Calculated properties

compound, space group, system, method, remark, result
intermetallic NiZnGa, No. 47, -, hybrid DFT (HSE06), -, average DOS within approximately ±0.2 eV of the Fermi level 0.265 states/eV per atom; mean Fermi velocity ⟨vF⟩ 10.10 10⁵ m/s
intermetallic TiNi2Al, No. 194, -, OFR2, -, average DOS within approximately ±0.2 eV of the Fermi level 0.694 states/eV per atom
InCrO2 (indium chromium oxide), No. 166, "(11-20) plane strained biaxially by +1.5%, remaining dimensions unchanged", DFT (r2SCAN), -, average DOS within approximately ±0.2 eV of the Fermi level 0.039 states/eV per atom; highest spin moment of any atom 2.615 Bohr magnetons; energy relative to the unstrained structure 7.018 meV per atom; mean biaxial stress (tension positive) 5.655 GPa
Pt3Se4Te2, No. 164, -, DFT-PBEsol, -, average DOS within approximately ±0.2 eV of the Fermi level 0.302 states/eV per atom
D019 WCo3, No. 194, -, PBEsol+SOC, -, average DOS within approximately ±0.2 eV of the Fermi level 0.752 states/eV per atom; highest spin moment of any atom 0.345 Bohr magnetons; largest single-atom μ_orb (magnitude) 0.013 Bohr magnetons
Ga3Al2N4P, No. 160, "(10-10) plane strained biaxially by +1%, remaining dimensions unchanged", DFT-PBEsol, -, average DOS within approximately ±0.2 eV of the Fermi level 0.064 states/eV per atom; energy relative to the unstrained structure 2.935 meV per atom; mean biaxial stress (tension positive) 3.701 GPa
intermetallic TaW3Nb2, No. 35, -, SOGGA, -, average DOS within approximately ±0.2 eV of the Fermi level 0.699 states/eV per atom
AuGeTe4, No. 12, under biaxial strain of +2.4% in the (010) plane, BEEF-vdW, -, average DOS within approximately ±0.2 eV of the Fermi level 0.545 states/eV per atom; mean biaxial stress (tension positive) 0.830 GPa
RePd2PtO6 (rhenium palladium platinum oxide), No. 65, -, hybrid DFT (HSE06), doubtful: it relaxed to a cell whose proportions differ from the given one's by over 8%, average DOS within approximately ±0.2 eV of the Fermi level 0.230 states/eV per atom; Hill shear modulus 58.18 GPa; Young's modulus (Voigt–Reuss–Hill average) 159.8 GPa; νH 0.373; polycrystalline P-wave velocity 5.311 km/s; transverse elastic wave velocity in the polycrystal 2.389 km/s
intermetallic ZrV2, No. 139, -, DFT-PBEsol, -, average DOS within approximately ±0.2 eV of the Fermi level 1.318 states/eV per atom; mean Fermi velocity ⟨vF⟩ 2.671 10⁵ m/s; direction-averaged Drude plasma frequency 4.586 eV; Drude plasma frequency for light polarized in the basal plane 4.873 eV; intraband plasma energy for polarisation parallel to the c axis 3.952 eV; ρ0λ averaged over transport directions 7.426 10⁻¹⁶ Ω m²
Si5CGe4, No. 119, 3 GPa, DFT (r2SCAN), -, average DOS within approximately ±0.2 eV of the Fermi level 0.031 states/eV per atom
intermetallic AuPd4In, No. 156, at the lattice parameters of AuAg4In, AM05, doubtful, average DOS within approximately ±0.2 eV of the Fermi level 1.144 states/eV per atom